{"compound": "gaseous In(OMe)3", "system": "name: trimethoxoindium", "method": "binary-encounter-Bethe (BEB) theory on G0W0 levels//ωB97X-D3(BJ)", "remark": "not checked against measurements", "total cross section for ionization by electron impact at 12 eV [Å²]": 0.701, "total cross section for ionization by electron impact at 15 eV [Å²]": 2.23, "total cross section for ionization by electron impact at 20 eV [Å²]": 6.02, "total cross section for ionization by electron impact at 30 eV [Å²]": 11.7, "total cross section for ionization by electron impact at 50 eV [Å²]": 17.2, "total cross section for ionization by electron impact at 70 eV [Å²]": 18.7}
{"compound": "gaseous Y(NCO)3", "system": "name: tris(isocyanato)yttrium", "method": "binary-encounter-Bethe (BEB) theory on G0W0 levels//ωB97X-D3(BJ)", "remark": "not checked against measurements", "total cross section for ionization by electron impact at 12 eV [Å²]": 0.380, "total cross section for ionization by electron impact at 15 eV [Å²]": 1.78, "total cross section for ionization by electron impact at 20 eV [Å²]": 5.23, "total cross section for ionization by electron impact at 30 eV [Å²]": 10.6, "total cross section for ionization by electron impact at 50 eV [Å²]": 15.9, "total cross section for ionization by electron impact at 70 eV [Å²]": 17.6}
{"compound": "gaseous SF5", "system": "name: sulfur pentafluoride", "method": "binary-encounter-Bethe (BEB) theory on G0W0 levels//ωB97X-D3(BJ)", "remark": "not checked against measurements", "total cross section for ionization by electron impact at 12 eV [Å²]": 0.00654, "total cross section for ionization by electron impact at 15 eV [Å²]": 0.0861, "total cross section for ionization by electron impact at 20 eV [Å²]": 0.848, "total cross section for ionization by electron impact at 30 eV [Å²]": 3.31, "total cross section for ionization by electron impact at 50 eV [Å²]": 6.27, "total cross section for ionization by electron impact at 70 eV [Å²]": 7.63}
{"compound": "gaseous ScCl2(OEt)", "system": "name: dichloro(ethoxo)scandium", "method": "binary-encounter-Bethe (BEB) theory on G0W0 levels//ωB97X-D3(BJ)", "remark": "not checked against measurements", "total cross section for ionization by electron impact at 12 eV [Å²]": 0.266, "total cross section for ionization by electron impact at 15 eV [Å²]": 2.55, "total cross section for ionization by electron impact at 20 eV [Å²]": 6.69, "total cross section for ionization by electron impact at 30 eV [Å²]": 12.3, "total cross section for ionization by electron impact at 50 eV [Å²]": 16.9, "total cross section for ionization by electron impact at 70 eV [Å²]": 17.8}
{"compound": "gaseous MoO2Cl2(thf)", "system": "name: dichlorodioxo(tetrahydrofuran)molybdenum", "method": "binary-encounter-Bethe (BEB) theory on Hartree-Fock orbitals with an ωB97M-V threshold", "remark": "not checked against measurements", "total cross section for ionization by electron impact at 12 eV [Å²]": 0.119, "total cross section for ionization by electron impact at 15 eV [Å²]": 1.48, "total cross section for ionization by electron impact at 20 eV [Å²]": 5.94, "total cross section for ionization by electron impact at 30 eV [Å²]": 13.3, "total cross section for ionization by electron impact at 50 eV [Å²]": 20.1, "total cross section for ionization by electron impact at 70 eV [Å²]": 22.1}
{"compound": "gaseous SnOF2", "system": "name: difluorooxotin", "method": "binary-encounter-Bethe (BEB) theory on G0W0 levels//ωB97X-D3(BJ)", "remark": "not checked against measurements", "total cross section for ionization by electron impact at 12 eV [Å²]": 0.0615, "total cross section for ionization by electron impact at 15 eV [Å²]": 0.540, "total cross section for ionization by electron impact at 20 eV [Å²]": 1.87, "total cross section for ionization by electron impact at 30 eV [Å²]": 4.11, "total cross section for ionization by electron impact at 50 eV [Å²]": 6.31, "total cross section for ionization by electron impact at 70 eV [Å²]": 7.10}
{"compound": "gaseous GeH3(NCO)", "system": "name: (isocyanato)germane", "method": "binary-encounter-Bethe (BEB) theory on G0W0 levels//ωB97X-D3(BJ)", "remark": "not checked against measurements", "total cross section for ionization by electron impact at 12 eV [Å²]": 0.133, "total cross section for ionization by electron impact at 15 eV [Å²]": 0.884, "total cross section for ionization by electron impact at 20 eV [Å²]": 2.83, "total cross section for ionization by electron impact at 30 eV [Å²]": 5.83, "total cross section for ionization by electron impact at 50 eV [Å²]": 8.33, "total cross section for ionization by electron impact at 70 eV [Å²]": 8.93}
{"compound": "gaseous GeCl2(NH2)2", "system": "name: diaminodichlorogermane", "method": "binary-encounter-Bethe (BEB) theory on G0W0 levels//ωB97X-D3(BJ)", "remark": "not checked against measurements", "total cross section for ionization by electron impact at 12 eV [Å²]": 0.283, "total cross section for ionization by electron impact at 15 eV [Å²]": 2.15, "total cross section for ionization by electron impact at 20 eV [Å²]": 5.67, "total cross section for ionization by electron impact at 30 eV [Å²]": 10.6, "total cross section for ionization by electron impact at 50 eV [Å²]": 14.6, "total cross section for ionization by electron impact at 70 eV [Å²]": 15.3}